Computed values

Q: What does Boltzmann equation in r²SCAN give for zinc-blende CdTe (F-43m) (temperature: 300)?
A: The directionally averaged lattice contribution to the thermal conductivity at 300 K (DFT, r2SCAN) is 6.04 W/(m K), the smallest eigenvalue of the κ_L tensor at 300 K (r2SCAN-BTE) is 6.04 W/(m K), the anisotropy factor κ_lat(max)/κ_lat(min) at T = 300 K from the BTE with the r2SCAN meta-GGA is 1.00, the r2SCAN average phonon linewidth-to-frequency ratio at 300 K is 2.7 % and the off-diagonal share of the lattice thermal conductivity at 300 K from r2SCAN Boltzmann transport is 1.84 %.
In experiments on it, the thermal conductivity is 0.06 W/(cm K), or 6 W/(m K) (298 K, approximate value).

Q: What does Boltzmann equation in r²SCAN give for Zn2SnGeN4 (Pc) (temperature: 300)?
A: The directionally averaged lattice contribution to the thermal conductivity at 300 K (DFT, r2SCAN) is 43.55 W/(m K), the smallest eigenvalue of the κ_L tensor at 300 K (r2SCAN-BTE) is 41.08 W/(m K), the anisotropy factor κ_lat(max)/κ_lat(min) at T = 300 K from the BTE with the r2SCAN meta-GGA is 1.16, the average frequency-normalised phonon linewidth at 300 K (Boltzmann transport, r2SCAN) is 0.69 % and the off-diagonal share of the lattice thermal conductivity at 300 K from r2SCAN Boltzmann transport is 0.39 %.

Q: What does Boltzmann equation in r²SCAN give for ZnAs2 (P21/c) (temperature: 300)?
A: The directionally averaged lattice contribution to the thermal conductivity at 300 K (DFT, r2SCAN) is 8.2 W/(m K), the smallest eigenvalue of the κ_L tensor at 300 K (r2SCAN-BTE) is 7.17 W/(m K), the anisotropy factor κ_lat(max)/κ_lat(min) at T = 300 K from the BTE with the r2SCAN meta-GGA is 1.43, the average frequency-normalised phonon linewidth at 300 K (Boltzmann transport, r2SCAN) is 1.02 % and the off-diagonal share of the lattice thermal conductivity at 300 K from r2SCAN Boltzmann transport is 2.48 %.

Q: What does Boltzmann equation in r²SCAN give for double perovskite Sr2ErNbO6 (temperature: 300)?
A: The directionally averaged lattice contribution to the thermal conductivity at 300 K (DFT, r2SCAN) is 2.97 W/(m K), the smallest eigenvalue of the κ_L tensor at 300 K (r2SCAN-BTE) is 2.90 W/(m K), the anisotropy factor κ_lat(max)/κ_lat(min) at T = 300 K from the BTE with the r2SCAN meta-GGA is 1.07, the average frequency-normalised phonon linewidth at 300 K (Boltzmann transport, r2SCAN) is 3.30 % and the off-diagonal share of the lattice thermal conductivity at 300 K from r2SCAN Boltzmann transport is 16.00 %.

Q: What does Boltzmann equation in r²SCAN give for MgGeTeO6 (P312) (temperature: 300)?
A: The directionally averaged lattice contribution to the thermal conductivity at 300 K (DFT, r2SCAN) is 13.1 W/(m K), the smallest eigenvalue of the κ_L tensor at 300 K (r2SCAN-BTE) is 7.15 W/(m K), the anisotropy factor κ_lat(max)/κ_lat(min) at T = 300 K from the BTE with the r2SCAN meta-GGA is 2.25, the average frequency-normalised phonon linewidth at 300 K (Boltzmann transport, r2SCAN) is 1.18 % and the off-diagonal share of the lattice thermal conductivity at 300 K from r2SCAN Boltzmann transport is 1.89 %.

Q: What does Boltzmann equation in r²SCAN give for ZnInAsTe (Pmm2) (temperature: 300)?
A: The directionally averaged lattice contribution to the thermal conductivity at 300 K (DFT, r2SCAN) is 9.08 W/(m K), the smallest eigenvalue of the κ_L tensor at 300 K (r2SCAN-BTE) is 7.82 W/(m K), the anisotropy factor κ_lat(max)/κ_lat(min) at T = 300 K from the BTE with the r2SCAN meta-GGA is 1.31, the average frequency-normalised phonon linewidth at 300 K (Boltzmann transport, r2SCAN) is 1.36 % and the off-diagonal share of the lattice thermal conductivity at 300 K from r2SCAN Boltzmann transport is 0.53 %.

Q: What does Boltzmann equation in r²SCAN give for ordered In0.5Al0.5N (P3m1) (temperature: 300)?
A: The directionally averaged lattice contribution to the thermal conductivity at 300 K (DFT, r2SCAN) is 89.0 W/(m K), the smallest eigenvalue of the κ_L tensor at 300 K (r2SCAN-BTE) is 70.35 W/(m K), the anisotropy factor κ_lat(max)/κ_lat(min) at T = 300 K from the BTE with the r2SCAN meta-GGA is 1.40, the average frequency-normalised phonon linewidth at 300 K (Boltzmann transport, r2SCAN) is 0.36 % and the off-diagonal share of the lattice thermal conductivity at 300 K from r2SCAN Boltzmann transport is 0.04 %.

Q: What does Boltzmann equation in r²SCAN give for CaGaP (Cmcm) (temperature: 300) (remark: without scattering by electrons; metallic, and in good metals electrons carry most of the heat; the lattice part leaves out scattering by electrons, so may be too high)?
A: The directionally averaged lattice contribution to the thermal conductivity at 300 K (DFT, r2SCAN) is 7.42 W/(m K), the smallest eigenvalue of the κ_L tensor at 300 K (r2SCAN-BTE) is 5.28 W/(m K) and the anisotropy factor κ_lat(max)/κ_lat(min) at T = 300 K from the BTE with the r2SCAN meta-GGA is 1.63.